transition-state theory on rev-vdW-DF2//r2SCAN+rVV10 run on clean Cu(111), tetrakis(ethylmethylamido)hafnium adsorbed on a full inhibitor layer of pyridine (bound by pyridine → C5H4N* + ½ H2; 4.7 per nm²), less one molecule per cell,, simulation cell cross-section 1.48 nm² (remark: not checked against measurements; with estimated vibrations) finished: k_B T² d ln k_des/dT for molecular desorption at 250 °C = 0.78 eV, log10(k_des/s⁻¹) for molecular desorption at 150 °C = 11.1, log10(k_des/s⁻¹) for molecular desorption at 250 °C = 12.9
ωB97M-V//ωB97X-D3(BJ) run on gaseous YI2⁻, anion of: yttrium diiodide finished: multiplicity of the electronic ground state = 1
r²SCAN run on InGaZnO4 in a low-density amorphous state at 5.24 g/cm³, Zn atom (bonded to 4 O; 3.75 Å from the defect) at an O vacancy (charge 0; the missing O was bonded to 1 Ga and 2 Zn; nearest metals Ga at 1.6 Å, Zn at 1.7 Å, Zn at 2.1 Å, Zn at 2.9 Å and Ga at 3.0 Å) (remark: such values missed their lab check; a learned potential made the glass; includes a lasting rearrangement of the glass; the sign means little, as η is near 1) finished: ⁶⁷Zn quadrupolar coupling constant C_Q = -13.8 MHz, η_Q = 0.97
r2SCAN+rVV10 run on Si(100)(2×1) saturated with one OH/H pair per dimer (all OH on one side of the row), full inhibitor layer of butanethiol (bound by BuSH + OH* → C4H9S* + H2O), 1.18 nm² periodic slab, molecular surface concentration 3.4 nm⁻² (remark: this layer may not form) finished: mean interatomic distance of the S-Si bonds to the surface = 2.14 angstrom, mean q_B of the largest adsorbed fragment of each molecule = -0.67 e, Δμ_z of the cell relative to the uninhibited surface, with z along the outward normal and positive meaning positive end outward = 0.04 e Å
PBE0-D3(BJ)/SMD//B3LYP-D4 run on the aqueous cleavage of the Al-O bond of Al(OH)2(H2O)-OAl(OH)2(H2O) (a cluster model of Al2O3) by water (helped by NH3), 3 further explicit waters, etchant at 1 mol/L, hydrolysis (remark: this method missed its lab check; the metal has fewer neighbors than in many solids, so may react far more easily than its film; the metal may hold too few waters; ωB97M-V's barriers on metals are below measured ones; forms with a further bridge, which can be much lower, were left out) finished: Gibbs free energy barrier at 25 °C (largest rise from the reactants or any preceding minimum) = 42.6 kJ mol⁻¹, per-bond log10 TST rate (rate in s⁻¹) for 1 M etchant at T = 25 °C = 5.3
DD-r2SCAN run on monoclinic HfO2, Cd atom occupying a Hf lattice site, total magnetic moment 1 μB for q = -1 and 0 μB for q = -2 (remark: one charge is never the lowest (negative U)) finished: generalized coordinate change ΔQ, charge states -1/-2 = 3.31 amu^½ Å, largest atom displacement on changing charge state, -1/-2 = 0.18 angstrom
RPBE//r2SCAN+rVV10 run on Re(0001) with 1.0 Br per nm² on its terrace, etch step *ReBr2 + *Br → ReBr3(g) (the Re is an adatom, and takes Br from the terrace), 1.05 nm² cell (remark: not checked against measurements; the initial surface has a lower form; the open-shell product is less sure) finished: overall reaction energy to the desorbed products = 4.67 eV
r2SCAN+rVV10 run on amorphous Al2O3 with 7.2 OH per nm², O atom (bonded to H and Si, and to Al of the surface) of intact adsorbed SiMe3(OH), coverage 0.90 per nm² (remark: one small patch, and a learned potential made the glass; the surface is metastable, as it has a lower form) finished: O-H bond distance = 0.97 angstrom, O-Si bond distance = 1.70 angstrom, bond length between adsorbate O and surface Al = 1.97 angstrom, height above the topmost non-hydrogen atom of the adsorbate-free surface = 0.0 angstrom
rev-vdW-DF2 run on CCC adsorbed on Ni-terminated δ-Ni2Si(100) (axes b < a < c) finished: sum of net atomic Bader charges over the adsorbate = -1.72 e, work function change upon adsorption at one adsorbate per 1.05 nm² = 0.21 eV, ω_max of the adsorbate (harmonic) = 1559 1/cm
r2SCAN on r2SCAN+rVV10 geometries run on substrate-free brookite-type TiO2 film ((100) orientation, 6 cation layers), indexing cell: 9.2 × 5.4 × 5.1 Å, adsorbates: none (remark: not checked against measurements) finished: γ_surf (mean of both faces) = 1.15 J/m2, absolute electrostatic potential energy difference between the vacuum regions on either side of the slab = 0.00 eV
LC-ωPBE-D3(BJ)/SMD//B3LYP-D4 run on the aqueous oxidation of the Si-H bond of SiH(SiH3)2-H (a cluster model of silicon) by H2O2, 3 further explicit waters, etchant at 1 mol/L, multistep oxidation (remark: this method missed its lab check) finished: Gibbs energy change ΔG for forming the prereaction complex from the separated reactants at 25 °C = 30.8 kJ mol⁻¹, free energy ΔG of the reaction intermediate referenced to infinitely separated reactants (adduct, 25 °C) = 114.5 kJ mol⁻¹, TS2 free energy at 25 °C referenced to infinitely separated reactants (H-O bond making, Si-H and O-O bond breaking) = 165.8 kJ mol⁻¹, free energy of the product complex with respect to the isolated reactants at 25 °C = -385.9 kJ mol⁻¹
HSE06 + Boltzmann transport with a constant mean free path run on YPb3 (Pm-3m), cell and coordinates from the r²SCAN meta-GGA (remark: the same calculation in r2SCAN missed its lab check) finished: ordinary low-field Hall coefficient R_H at 295 K (negative for electrons) = 2.09 ×10⁻¹⁰ m³/C
r²SCAN run on Ga2O3 (C2/m), isostructural with β-Ga2O3, a > c > b, 104° between a and c, shear plane (001), shear direction [010], remaining stresses relaxed finished: τ_true(γ = 14%) = 1.41 GPa
r2SCAN+rVV10 run on glassy Hf2Si2O5N2, reaction Hf-O + H2O → Hf-OH + H-O of one molecule with one Hf-O bond, at one 1.89 Å bond picked as typical, with the attacked Hf bonded to 3 O and 2 N, and the leaving O to 1 Si and 1 Hf at an angle of 157° to the bond (remark: barely checked against measurements; a learned potential made the glass; probably about 0.2 eV too low, to judge by coupled cluster on molecules; the search is unsure in glasses with a metal; the attacked bond doesn't fully break) finished: transition-state energy relative to the gas-phase molecule and pristine glass = 0.96 eV, barrier height from the molecule's lowest-energy configuration adjacent to the bond = 1.50 eV
harmonic transition-state theory on r2SCAN+rVV10//rev-vdW-DF2 run on reaction Ru(Me-amd)(CO)2* → Ru(Me-amd)(CO)* + CO* on Ru(10-15), Me-amd: N,N'-dimethylacetamidinate (remark: the same calculation in rev-vdW-DF2 missed its lab check on barriers) finished: log₁₀ of the forward rate constant k_f (s⁻¹) at 200 °C = 11.8, log₁₀ of the forward rate constant k_f (s⁻¹) at 300 °C = 12.0, log₁₀ of the forward rate constant k_f (s⁻¹) at 400 °C = 12.2, log10(k_rev/s⁻¹) at 300 °C, per site at unit coverages = 10.3
harmonic transition-state theory on rev-vdW-DF2 run on elementary step BHOH* + * → BH* + OH* on Mo(321) (remark: this method missed its lab check on barriers) finished: log₁₀ of the forward rate constant k_f (s⁻¹) at 200 °C = 8.8, log₁₀ of the forward rate constant k_f (s⁻¹) at 300 °C = 9.5, log₁₀ of the forward rate constant k_f (s⁻¹) at 400 °C = 10.1, log10(k_rev/s⁻¹) at 300 °C, per site at unit coverages = 3.8
r²SCAN run on Cl_i in a-In-Ga-Zn-O (In:Ga:Zn = 5:1:3), site optimized at q = -1 to chloride, Cl bound to In neighbors at 2.71 Å, 2.76 Å and 2.85 Å, ε_F at the CBM, Cl chemical potential from ½Cl2 (remark: a learned potential made the glass; not checked against measurements; one site in one model) finished: charged-state formation energy (q = -1) = -1.08 eV
CCSD(T)//ωB97X-D3(BJ) run on PO(g) + e⁻ → P(g) + O⁻(g) (remark: not checked against measurements) finished: thermochemical threshold E_th(0 K) = 4.60 eV
r2SCAN-D4//ωB97X-D3(BJ) run on gas-phase dissociation Si(OH)(OtBu)3 → Si(OH)(OtBu)2 + OtBu (remark: not checked against measurements) finished: bond dissociation energy at 0 K = 5.08 eV
PBEsol ΔSCF on r2SCAN+rVV10 geometries run on bare, unpassivated (110) RuAl, O atom (in C3H9OSi; bonded to Si, and to 2 Al and Ru of the surface) of reacted SiMe3(OMe) (split into C3H9OSi (on Al and Ru) and CH3 (on Al and Ru)), at a coverage of 1.00/nm² (remark: its lab check passed, but had no case like this; other products may be lower) finished: O 1s XPS peak position on a Fermi-referenced binding-energy scale calibrated with one measured line = 531.45 eV
B3LYP-D4/C-PCM run on Si(OSiH3)3–OSiH3 + H2O (aqueous Si–O cleavage assisted by H3PO4, SiO2 cluster model), extra explicit H2O: 3, etchant: 1 mol/L, pathway: direct, no adduct (remark: this method missed its lab check) finished: Gibbs free energy rise ΔG (25 °C, between the two barrier-defining points of ωB97M-V) = 91.6 kJ mol⁻¹
optB88-vdW//r2SCAN+rVV10 run on clean Pt(111), reaction Hf(NEtMe)4 → Hf(NEtMe)3* + NEtMe* (Hf(NEtMe)4 = tetrakis(ethylmethylamido)hafnium), simulation cell cross-section 1.07 nm² (remark: not checked against measurements; its electronic state is in doubt) finished: final-state energy with products adsorbed, relative to reactants at infinite separation = -3.48 eV
PBE0-D3(BJ)//ωB97X-D3(BJ) run on gaseous CdS, name: cadmium monosulfide (remark: not checked against measurements) finished: first vertical ionization energy = 8.17 eV, adiabatic IP = 8.10 eV, vertical electron affinity (VEA) = 2.33 eV, adiabatic electron affinity = 2.39 eV, negative-ion vertical detachment energy = 2.42 eV
ωB97X-D3(BJ) run on transition state for the gas-phase protolysis reaction SiH2Cl2 + CH3CH(CH3)OH → SiHCl2OCH(CH3)2 + H2, singlet PES finished: breaking Si–H bond length = 1.72 angstrom, Mayer bond order of the breaking Si–H bond = 0.57, breaking H–O bond length = 1.13 angstrom, Mayer bond order of the breaking H–O bond = 0.49, Si···O separation in the nascent bond = 1.77 angstrom, MBO(Si···O) for the bond being formed = 0.79